DFT results

rVV10 run on Bi4Sb2S2Te7 (P1), Ge_Bi (site 3 of 4), 1 in 8 finished: substitution energy = 0.65 eV
DFT (PBEsol) run on Ca2CoNiN2 (Pmmm), Os_Co, 1 in 4 (remark: doubtful) finished: substitution energy = 0.95 eV
hybrid DFT (HSE06) run on Fr2RbScF6 (Fm-3m), Ti_Sc, 1 in 4 (remark: doubtful: it includes the strain energy of another functional's geometry) finished: substitution energy = 2.02 eV
hybrid DFT (HSE06) run on CdHg3Se4 (Pmn21), I_Se (site 1 of 3), 1 in 16 (remark: doubtful: it includes the strain energy of another functional's geometry) finished: substitution energy = 0.54 eV
r²SCAN+rVV10 run on Ti2IrPtCu2Al2 (P-4m2), Pb_Al, 1 in 8 finished: substitution energy = 2.17 eV
DFT (r2SCAN) run on ScRhNiZn (F-43m), Fe_Ni, 1 in 8 finished: substitution energy = 1.40 eV
DFT (PBEsol) run on SrPdAgGe2 (I-4m2), In_Pd, 1 in 5 finished: substitution energy = 0.62 eV
hybrid DFT (HSE06) run on Ca5Sn2Sb (Fmmm), In_Sn, 1 in 8 finished: substitution energy = 0.86 eV
DFT (r2SCAN) run on La3Co2In4 (P3), Zn substituting for In (next to 3 In and 6 La), 1 in 12 finished: substitution energy = 0.27 eV
DFT (PBEsol) run on Sc2InAl3N6 (Pmm2), O_N (next to 4 Al and 2 In), 1 in 24 (remark: doubtful) finished: substitution energy = -2.32 eV
BEEF-vdW run on trirutile zinc tantalate, Na_Ta, 1 in 8 (remark: doubtful: it includes the strain energy of another functional's geometry) finished: substitution energy = 12.59 eV
DFT (PBEsol) run on TiSi2-type RuAl2, Pb_Ru, 1 in 8 finished: substitution energy = 6.04 eV
r²SCAN+SOC run on Mg4Au2Zn (R-3m), Al_Zn, 1 in 7 (remark: doubtful: it includes the strain energy of another functional's geometry) finished: substitution energy = 0.22 eV
hybrid DFT (HSE06) run on Mg2Zn2S3Se (R3m), Li_Zn (next to 4 S), 1 in 8 (remark: doubtful: it includes the strain energy of another functional's geometry) finished: substitution energy = 1.23 eV
AM05 run on Ti4RuNi3 (P4/mmm), Co_Ni (site 2 of 3), 1 in 12 (remark: doubtful: it includes the strain energy of another functional's geometry) finished: substitution energy = 0.01 eV
DFT (r2SCAN) run on Fe2CoGe (F-43m), Mg_Co, 1 in 8 finished: substitution energy = 1.13 eV
DFT (PBEsol) run on Ta7Mo (Pmmm), W_Ta (site 4 of 5), 1 in 28 finished: substitution energy = -0.08 eV
DFT (LDA) run on NaHCN2 (Pbcm), Ga_C, 1 in 8 (remark: doubtful: it includes the strain energy of another functional's geometry) finished: substitution energy = 3.84 eV
hybrid DFT (HSE06) run on AgGaSTe (Cc), Ge_Ga, 1 in 8 (remark: doubtful: it includes the strain energy of another functional's geometry) finished: substitution energy = 2.01 eV
DFT (PBEsol) run on niobium arsenide (NbAs) (I41md), Cd_Nb, 1 in 18 (remark: doubtful) finished: substitution energy = 3.43 eV
optB88-vdW run on Rb2K2CdP2 (R-3m), Ba_Rb, 1 in 8 (remark: doubtful: it includes the strain energy of another functional's geometry) finished: substitution energy = -0.33 eV
MS0 run on BaRh2GaAs (I4mm), Hg_Ga, 1 in 5 (remark: doubtful: it includes the strain energy of another functional's geometry) finished: substitution energy = 1.24 eV
DFT (r2SCAN) run on NaO3Cl (P213), Li substituting for Na, 1 in 8 finished: substitution energy = 0.13 eV
DFT (r2SCAN) run on B5N3P2 (Imm2), Si_B (next to 4 N), 1 in 35 finished: substitution energy = 1.65 eV